DFT results

MnCoPt₂ (Pmmm); PBEsol; DOS near EF (about ±0.4 eV): 1.009 states/eV per atom; maximum atom-resolved spin moment: 3.340 Bohr magnetons
Co₆HfZr₂Si₆ (C2/m), +1.6% equibiaxial strain in (001), other strain components zero; r²SCAN; DOS near EF (about ±0.4 eV): 0.536 states/eV per atom; total energy per atom referenced to zero strain: 9.756 meV per atom; average of the two in-plane principal stresses (tension taken as positive): 7.190 GPa
ordered W₀.₅Mo₀.₅As₀.₅P₀.₅ (Pmm2), ε = +4.5% along [010], all other strain components zero; optB88-vdW; DOS near EF (about ±0.4 eV): 0.540 states/eV per atom
GaAlNP (Cm), -0.8% biaxial strain in the (001) plane; PBEsol; DOS near EF (about ±0.4 eV): 0.040 states/eV per atom; total energy per atom referenced to zero strain: 1.266 meV per atom; average of the two in-plane principal stresses (tension taken as positive): -1.617 GPa
ordered IrPdGe₀.₂₅Si₁.₇₅ (Pm), strained +1.5% in shear between [010] and [001]; r²SCAN; DOS near EF (about ±0.4 eV): 0.212 states/eV per atom; total energy per atom referenced to zero strain: 0.855 meV per atom; shear component of the stress tensor: 1.239 GPa
ordered Ta₀.₅Nb₀.₅C (P6̄); optB88-vdW; DOS near EF (about ±0.4 eV): 0.584 states/eV per atom
W₂MoReS₈ (Pmm2), ε_biax = +0.75% in the (010) plane; GFN1-xTB (tight binding) (remark: doubtful: it relaxed to a cell whose proportions differ from the given one's by over 8%); DOS near EF (about ±0.4 eV): 0.215 states/eV per atom; total energy per atom referenced to zero strain: 1.069 meV per atom; average of the two in-plane principal stresses (tension taken as positive): 1.410 GPa
TaV3O8 (Cmmm), -1.6% biaxial strain in the (100) plane; PBE (remark: doubtful: the average over energy may be far from the value at the Fermi level itself, and can even change the other way); DOS near EF (about ±0.4 eV): 0.377 states/eV per atom; DOS spin polarization near EF: 91.78 %